## L12 VCo₃, Co-site Ni, 1 of 24 replaced
PBEsol results
energy of substitution: 0.0 eV